DFT results

- InCu2Sn4 (space group R-3m), +2% biaxial strain in the (11-20) plane: HSE06 (remark: without LO-TO splitting) ω_max(Γ) 147 cm⁻¹
- Ru3NiAl4 (space group Pmmm): r2SCAN+rVV10 (remark: doubtful: it includes the strain energy of another functional's geometry) E_form -0.76 eV per atom
- 6H-CdI2 (space group P3m1): HSE06+D3(BJ) (remark: without LO-TO splitting) ω_max(Γ) 155 cm⁻¹
- HfTiP (space group P-62m, No. 189): PBEsol+DMFT long-time d-shell moment in the paramagnet (maximum over sites) 0.190 Bohr magnetons, maximum instantaneous local moment of a d shell 1.633 Bohr magnetons, effective mass enhancement 1.130
- In7P2As3Sb2 (space group R3m, No. 160): PBEsol incompressibility 53 GPa
- TaMoAu (space group Cmmm): PET-OMat-S (machine-learned potential) incompressibility 202 GPa
- CdI2-type vanadium ditelluride, biaxially strained by -1.5% in the (0001) plane: HSE06+D3(BJ) calculated VBM–CBM gap 0.00 eV
- Sr3Ga2O6 (space group I4/mmm, No. 139): r2SCAN E_form -2.65 eV per atom
- Ge2STe3 (space group Cm, No. 8): r2SCAN+D3(BJ) minimum first-shell coordination distance d_min of Ge 2.256 Å, longest Ge–X distance (X = first-shell neighbor) 2.256 Å
- Mg3Zn2Se2Te3 (space group R3m, No. 160): r2SCAN (remark: without LO-TO splitting) ω_max(Γ) 321 cm⁻¹
- AuAlS2 (space group R-3m, No. 166): PET-OMat-S+D3(BJ) (machine-learned potential) softest optical mode frequency at q = 0 (negative if unstable) 73.49 cm⁻¹, κl,avg (300 K) 11.58 W/m-K, κL (⊥ c, 300 K) 9.951 W/m-K, c-axis component of the lattice thermal conductivity tensor at 300 K 14.84 W/m-K, isotopically pure lattice thermal conductivity κ_pure at 300 K, averaged over x, y and z 11.62 W/m-K
- NaCaCO3F (space group P-6m2): PBEsol volume per atom 13.3 Å3/atom
- In2Ga2AsP3 (space group C2): PBEsol (remark: doubtful) static dielectric constant ε0 14.5
- scandium(III) selenide (space group R-3, No. 148): HSE06 calculated VBM–CBM gap 1.84 eV; vs measured: Sc2Se3 (Fddd): band gap = 2.13 eV
- Mg4RhPd (space group P4/mmm, No. 123): SCAN+rVV10 E_form -0.54 eV per atom
- HfTa2V3C6 (space group P4mm, No. 99): SCAN+rVV10 (remark: doubtful: it includes the strain energy of another functional's geometry) E_form -0.58 eV per atom
- Cu3TaS2Te2 (space group Cmm2, No. 35), uniaxial [010] strain of +3%, laterally clamped: HISS+SOC calculated VBM–CBM gap 2.05 eV
- Ba3Ca5Cd2 (space group P1): HISS electronic density of states near the Fermi level (within about 0.4 eV) 0.917 states/eV per atom, enthalpy of mixing ΔH_mix from the I4/m end members Ca4Cd and Ba4Cd 25.15 meV atom⁻¹
- WMoSn (space group I4/mmm, No. 139), (001) in-plane biaxial strain of +1%, no out-of-plane cell relaxation: r2SCAN (remark: without LO-TO splitting) ω_max(Γ) 246 cm⁻¹
- Mg2CdZnSe4 (space group P-4m2, No. 115), (110) in-plane biaxial strain of +2%, no out-of-plane cell relaxation: TASK calculated VBM–CBM gap 3.16 eV
- Rb4HI3 (space group Pm-3m, No. 221): mTASK average electron effective mass 0.60 m₀
- TaAsO (space group P2_1/c, No. 14): r2SCAN calculated density 9.740 g/cm^3, average nearest-neighbor distance 2.196 Å, cell parameter a 6.015 Å, cell length b 5.707 Å, unit-cell edge length c 5.473 Å, β angle of the conventional unit cell 99.32 deg
- GaAl4AsSb4 (space group R3m, No. 160): r2SCAN+SOC calculated VBM–CBM gap 0.00 eV
- Ca3MgAs2N6 (space group P1, No. 1): PBEsol E_form -0.66 eV per atom